formula	space group	theory	ΔH_mix relative to ZrCl2 (Fmm2) and HfCl2 (Fmm2) [meV per atom]
HfZrCl4	Pm	rVV10	-0.011